Calculated properties

Task: estimate the HISS result for Ti on the Ga site (Ti_Ga) in β-Ga2O3 (Ga site in a shell of 6 O, mean radius 2.00 Å, charge states +1 and 0 with net moments of 0 μB and 1 μB respectively) (remark: the host also self-traps holes; such values missed their lab check).
Answer: vertical PL energy, valence band hole captured by the defect at q = 0 2.57 eV and E_abs for hole photoemission to the valence band from q = +1 (vertical) 4.94 eV

Q: What does DFT-r2SCAN give for an In atom (with a share of the trapped electrons; neighbours O at 2.14, 2.15, 2.23 and 2.41 Å; nearest metal In at 2.85 Å; 4.0 Å from the defect) at interstitial H (charge -1; as a hydroxyl; nearest metals Zn at 2.3 Å, In at 2.5 Å, Zn at 2.5 Å, In at 2.7 Å and In at 3.0 Å) in amorphous In-Ga-Zn oxide (In:Ga:Zn = 3:1:1) (remark: a learned potential made the glass; metals trap two of the electrons, and in HSE06 such forms are almost never as stable as charge +1)?
A: The number of s electrons gained within the atom's sphere on introducing the defect is 0.14.

Q: What does harmonic transition-state theory on RPBE//rev-vdW-DF2 give for the reaction Ir(MeCp)(chd)* → Ir(chd)* + (MeCp)* on Ir(211) precovered with 1.6 (MeCp) per nm² (1.82 nm² cell, chd: 1,3-cyclohexadiene) (remark: may be too fast, as any rise to the separated fragments isn't counted)?
A: The common logarithm of the reaction probability per surface collision from the gas phase at 300 °C, layer blocking not included is -17.6.

Q: What does DFT-HSE06 give for interstitial O near the interface of Al2O3 on GaN(0001) (3.8 Å into the amorphous Al2O3 from interface 1, the Ga face, (0001), of GaN against Al2O3, bonded to 2 Al + 1 Ga at charge 0, bonded to 2 Al + 1 Ga at charge -2) (remark: one site in one model; the defect moves or rebonds away from this site)?
A: The spin-only total magnetic moment of the supercell, charge state -2 is 0.00 μ_B, the length of the shortest bond formed by the O atom, with Al, charge state -2 is 1.862 Å and the partial charge of the oxygen atom from intrinsic atomic orbitals, charge state -2 is -0.81 e.

Q: What does PBEsol (partly with r2SCAN force constants) + T-matrix give for Mg at an interstitial site (Mg_i) in cubic diamond (C) (uncharged) (remark: not checked against measurements; from a small supercell, whose images affect the defect strongly)?
A: The lowest resonant phonon-scattering frequency, sharp or broad, from the scattering phase shifts is 7.7 THz.

Task: estimate the DFT-r2SCAN result for the C–N complex (C_O–N_O) in α-Al2O3 (R-3c) (charge +1, C1 symmetry, atom: the defect's C, with 1 N, 3 Al and 1 O as neighbours) (remark: the ground state's spin is unsure).
Answer: highest single-atom vibrational wavenumber with all other atoms frozen 963 1/cm, Einstein wavenumber along the intermediate principal axis (all other atoms fixed) 651 1/cm and single-atom vibrational frequency in the softest direction with all other atoms frozen 526 1/cm

Q: What does r2SCAN on HSE06 geometries give for the Sc–Ti complex (Sc_Hf–Ti_Hf) in o-HfO2 (Pca21) (q = 0, S = 1/2, approximately C1 symmetry) (remark: a lower, rearranged state exists; the electron may be partly the host's own)?
A: The spin population summed over all Hf atoms is -0.02 electrons, the spin population summed over all O atoms is 1.06 electrons, the spin population summed over all Sc atoms is -0.01 electrons and the spin population summed over all Ti atoms is -0.04 electrons.

Task: estimate the DFT-r2SCAN result for W5Si3 (I4/mcm) (W5Si3-type structure, in shear on (110) along [1-11], other stresses relaxed).
Answer: lowest Γ-point optical mode frequency at a shear strain of 21% (imaginary frequencies given as negative) 1.60 THz

Task: estimate the LAK on r2SCAN geometries result for an In atom (bonded to 5 O and 1 H; to 6 O without the defect; 2.29 Å from the defect) at an O vacancy holding one H (charge +1; as H on metal; the missing O was bonded to 4 In; nearest metals In at 2.0 Å, In at 2.4 Å, In at 2.5 Å, In at 2.7 Å and Zn at 3.1 Å) in a-InZnO (In:Zn = 5:1) (remark: such values missed their lab check, which had only other elements; a learned potential made the glass).
Answer: ¹¹⁵In C_Q 225 MHz

Q: What does HISS give for interstitial H near the interface of pseudomorphic Ge on Si(001) (5.8 Å into the Ge from interface 1, bonded to 2 Ge at charge +1, bonded to 1 Ge at charge -1) (remark: one site in one model; a charge may be bound only by the small cell; the same calculation in HSE06 missed its lab check)?
A: The U_eff = E(q+1) + E(q−1) − 2E(q) at q = 0 is -0.46 eV.

Q: What does rev-vdW-DF2 give for CO on Hf/N-terminated HfN(100) (remark: this method missed its lab check)?
A: The ΔE_ads (negative for stable adsorption) is -1.16 eV and the formation energy E_f with respect to gaseous CH4, H2O and H2 is 1.59 eV.

Task: estimate the DD-RSH-CAM result for Sr on the Hf site (Sr_Hf) in ordered Hf0.5Zr0.5O2 (P21) (alloy with an ordered atomic arrangement).
Answer: trap level Et − Ev (0/−2) 1.92 eV and trap depth Ec − Et (0/−2) 4.80 eV

Q: What does RPBE on r2SCAN+rVV10 geometries give for an MFM capacitor at V = 0 (film: Pca21 Hf0.5Zr0.5O2 (001), both electrodes: Mo (110)) (8 cation planes thick, ordered alloy, bcc Mo strained to fit the film, abrupt single-domain model, polarization counted from cubic fluorite, with 1/2 N added for each outermost cation at its top interface, at the top electrode) (remark: the same calculation in r2SCAN+rVV10 missed its lab check; includes any change in the interface's bonding)?
A: The switching-induced shift of the electron injection barrier (P away from minus toward the electrode) is -0.26 eV.

Task: estimate the r2SCAN with half a core hole result for an O atom (neighbours Zn at 2.07 Å (which has 4 O), Zn at 2.07 Å (4 O), In at 2.10 Å (5 O), In at 2.11 Å (6 O)) in a-InZnO (In:Zn = 2:1) (quenched sample no. 2, free of defects, convolved with a 1 eV broadening function, energies calibrated on the observed peak of ZnO) (remark: such values missed their lab check; a learned potential made the glass).
Answer: X-ray absorption onset E_onset at the O K edge (0.25 Mb criterion) 531.06 eV, O K-edge XAS centroid (528–548 eV) 538.86 eV, E_peak (O K-edge XAS, peak 1 of 4) 533.0 eV, O K-edge XAS peak position (peak 2 of 4) 534.6 eV, energy position of peak 3 of 4 in the O K-edge absorption spectrum 539.7 eV and photon energy of the 4th of 4 absorption maxima at the oxygen K edge 544.1 eV

Task: estimate the DFT-HSE06 result for the Al–O complex (Al_Si–O_C) in 4H-CSi (4H polytype, charge 0, spin 1/2, on the hexagonal site of C and the quasi-cubic site of Si, about C1 symmetry, nucleus: Si with 3 C at 1.85 to 1.86 Å, with the most spin) (remark: the isotropic part lacks core polarization).
Answer: smallest-magnitude principal value of the ²⁹Si hyperfine tensor -292 MHz, ²⁹Si hyperfine parameter A2 (principal values ordered by magnitude) -293 MHz and ²⁹Si principal hyperfine coupling constant of largest magnitude -485 MHz

Task: estimate the optB88-vdW//rev-vdW-DF2 result for the reaction ScCp3(g) + 1/2 Si3H8(g) → ScSi(s) + 1/2 cyclo[CH(SiH3)CHCHCHCH](g) + 5/2 CpH(g) (remark: this method missed its lab check, putting depositions too far uphill).
Answer: ΔE_rxn (electronic) 1.49 eV, reaction free energy at 200 °C with each gas at 1 bar 0.45 eV, reaction free energy at 300 °C with each gas at 1 bar 0.23 eV and reaction free energy at 400 °C with each gas at 1 bar 0.02 eV

Q: What does r2SCAN on HSE06 geometries give for the Al–Li complex (Al_Ga–Li_Ga) in gallium nitride (GaN) (charge -1, spin 1/2, about C1 symmetry, nucleus: Al with 4 N at 1.83 to 1.92 Å, part of the defect, 3.87 Å from the atom with the most spin) (remark: the isotropic part lacks core polarization)?
A: The isotropic ²⁷Al HFCC is -1.80 MHz and the axial part b of the aluminum-27 hyperfine interaction (A∥ = A_iso + 2b) is 0.28 MHz.

Task: estimate the r2SCAN+rVV10 result for a surface O atom (bonded to 2 Zr, and to Hf of the adsorbate; 0.4 Å below the adsorbate-free surface's top heavy atom) beside the adsorbed product of the step O-H* + O-Hf(NEtMe)3* → (O)2Hf(NEtMe)2* + HNEtMe (earlier: Hf(NEtMe)4 binds at O-H and loses NEtMe as HNEtMe) on hydroxylated (-111) face of monoclinic-phase ZrO2 bearing 4.5 bridging OH groups per square nanometer (adsorbate coverage of 0.75 per nm²) (remark: the product may have lower forms).
Answer: distance from O to its nearest bonded Zr neighbour 2.05 Å, maximum O–Zr bond length 2.18 Å and substrate–adsorbate bond distance d(O–Hf) 2.03 Å

Q: What does LAK on r2SCAN geometries give for an O atom (bonded to 3 In and 1 Ga; 3.47 Å from the defect) at an O vacancy with one H 2.6 Å away (charge -1; as H on metal; the missing O was bonded to 3 In; the metals nearest to the vacant site are In at 1.7 Å, In at 1.8 Å, In at 2.3 Å, In at 3.1 Å and Ga at 3.4 Å) in amorphous In-Ga-Zn oxide (In:Ga:Zn = 2:1:1) (remark: such values missed their lab check; a learned potential made the glass; it may ionize in a larger cell; metals trap two of the electrons, and in HSE06 such forms are almost never as stable as charge +1)?
A: The nuclear quadrupole coupling constant C_Q of ¹⁷O is -1.33 MHz.

Task: estimate the r2SCAN+rVV10//rev-vdW-DF2 result for the dissociation of adsorbed HCOOH into adsorbed HCOO and H on C6H6-precovered Mo(321) (1.2 C6H6 per nm²) (1.67 nm² of surface per periodic cell) (remark: the same calculation in rev-vdW-DF2 missed its lab check on clean surfaces' barriers; any barrier to entering the layer is left out).
Answer: transition-state energy referenced to the vapor-phase reactant -1.57 eV

Task: estimate the harmonic transition-state theory on r2SCAN+rVV10//rev-vdW-DF2 result for the reaction Ru(C6H6)(chd)* → Ru(cyclo[CH2CHCHCHCHCH])(C6H6)* + H* on Al-terminated RuAl(100) precovered with 16.1 H per nm² (1.61 nm² cell, chd: 1,3-cyclohexadiene) (remark: the same calculation in rev-vdW-DF2 missed its lab check on clean surfaces' barriers; any barrier to entering the layer is left out; DFT didn't follow the whole path; may be too fast, as any rise to the separated fragments isn't counted).
Answer: common logarithm of the reaction probability per surface collision from the gas phase at 300 °C, layer blocking not included -5.6

Q: What does RPBE//rev-vdW-DF2 give for the reaction CH3CH2OH* → CH2CH2OH* + H* on Ru(0001) precovered with 1.3 dmbd per nm² (1.59 nm² cell, dmbd: 2,3-dimethylbutadiene) (remark: the reactant is unbound in this method, so this means little)?
A: The ETS − EIS, with the adsorbed reactant as initial state is 0.96 eV.

Q: What does PBEsol on r2SCAN geometries give for interstitial N (1.2 Å outside the electrode's outer plane; nearest its centre are N at 0.0 Å, Pt at 2.0 Å and Pt at 2.0 Å) in a stack of monoclinic-phase HfO2(010) between two Pt(111) electrodes (remark: atoms' shifts narrowly missed their lab check; one small model of the interface)?
A: The defect-induced initial-state ΔEB(O 1s) for one atom at a distance of 3.1 Å from the defect center is 0.00 eV, the change in O 1s binding energy on introducing the defect (initial-state model, 2-atom average at 3.3 Å from the defect centre) is 0.01 eV, the defect-induced initial-state ΔEB(O 1s) for one atom at a distance of 3.4 Å from the defect center is -0.04 eV, the change in Pt 4f binding energy on introducing the defect (initial-state model, 3-atom average at 3.5 Å from the defect centre) is -0.08 eV, the defect-induced initial-state ΔEB(O 1s) for one atom at a distance of 3.7 Å from the defect center is -0.05 eV and the defect-induced initial-state ΔEB(O 1s) for one atom at a distance of 3.8 Å from the defect center is 0.07 eV.

Q: What does DD-PBE0 on HSE06 geometries give for a Nb substitutional (Nb_Ge) in Ge (at the experimental lattice, charge -1, S = 1, approximate Td symmetry)?
A: The spin population summed over all Ge atoms is 0.50 electrons and the spin population summed over all Nb atoms is 1.50 electrons.

Task: estimate the r2SCAN+rVV10//rev-vdW-DF2 result for the reaction Rh(acac)(cod)* → Rh(CH3C(O)CHC(CH2)O)(cod)* + H* on Rh(111) precovered with 5.1 O per nm² (1.57 nm² cell, acac: acetylacetonate, cod: 1,5-cyclooctadiene) (remark: the same calculation in rev-vdW-DF2 missed its lab check on clean surfaces' barriers; the slab's lower magnetic state isn't used).
Answer: ETS − EIS, with the adsorbed reactant as initial state 0.59 eV and difference in gas-referenced transition-state energy between the covered and clean surfaces (covered − clean) 0.90 eV

Task: estimate the rev-vdW-DF2//r2SCAN+rVV10 result for the reaction Hf* + 4 F* + 2 iPrOH(g) → Hf vacancy + HfF2(OiPr)2(g) + 2 HF(g) at a top Hf atom (originally bonded to 6 F) on HfF4(100) facet (simulation cell with a 1.52 nm² cross-section parallel to the surface) (remark: r2SCAN+rVV10 missed its lab check on which materials etch).
Answer: energy of the overall reaction per atom removed 3.39 eV

Task: estimate the HSE06 ΔSCF on HSE06+D3(BJ) geometries result for an O atom (bonded to 1 H at 0.99 Å and 3 Hf at 2.27 to 2.29 Å; bonded to the added H; 5.0 Å into the amorphous HfO2 from the interface) at interstitial H (charge +1; 5.4 Å into the amorphous HfO2 from the interface) in a stack of HfO2 (amorphous) on MoS2 (monolayer) (remark: atoms' shifts narrowly missed their lab check; one small model of the interface).
Answer: change in the same atom's O 1s binding energy on introducing the defect 2.16 eV

Task: estimate the rev-vdW-DF2 result for the band of the skeletal bend at O bonded to Al, C and Ga (mixed with the Al-O stretch of O bonded to Al, C and Ga; one mode per cell) at the reacting site before the step O-AlMe(OiPr)* + H2O → O-Al(OH)(OiPr)* + CH4 (earlier: AlMe2(OiPr) monomer binds at O-H and loses Me as CH4) on amorphous InGaZnO4 surface with 6.9 OH groups per nm² (cell covering 1.2 square nanometres) (remark: such values missed their lab check in r2SCAN+rVV10; one small patch, and a learned potential made the glass).
Answer: ω_harm 615 1/cm

Task: estimate the HSE06 ΔSCF on r2SCAN geometries result for the vacancy–H complex (V_O–H_i) in rhombohedral AlLaO3 (R-3c) (charge +1, atom: O with 2 Al at 1.88 to 1.93 Å and 4 La at 2.59 to 2.81 Å, 2.6 Å from the defect) (remark: such values missed their lab check; the H fills the vacancy).
Answer: O 1s core-level shift relative to the perfect crystal 0.22 eV

Task: estimate the DFT-HSE06 result for substitutional In on an Hf site near the amorphous HfO2/amorphous InGaZnO4 interface (5.7 Å from interface 1 in a-HfO2, coordinated by 7 O) (remark: one site in one model; involves a charge at which the stack's own anions bond to each other; not converged with the cell's size; this method missed its lab check).
Answer: U_eff = E(q+1) + E(q−1) − 2E(q) at q = 0 -1.23 eV

Q: What does RPBE//r2SCAN+rVV10 give for a neutral Si atom on Ga's site in clean GaAs(001)-c(4×4)β, strained by −3.0% in its plane (cell cross-section 1.20 nm² parallel to the surface) (remark: r2SCAN+rVV10 missed its lab check)?
A: The E_seg (atomic layer 9 → 3, negative = favorable) is -0.67 eV, the fifth-layer segregation energy relative to the ninth atomic layer (negative if favorable) is -0.27 eV and the segregation energy from the ninth to the seventh atomic layer (negative if favourable) is -0.10 eV.

Task: estimate the r2SCAN-D4/SMD//B3LYP-D4 result for the aqueous cleavage of the Si-O bond of SiF-O at a corner of the cube Si8O12, whose other corners bear H (a cluster model of SiO2) by HF (3 additional explicit water molecules, 1 M etchant, associative mechanism) (remark: this method missed its lab check; the change with temperature is unreliable).
Answer: log10 of the Eyring rate constant per bond (s⁻¹) at 80 °C and 1 M etchant 2.7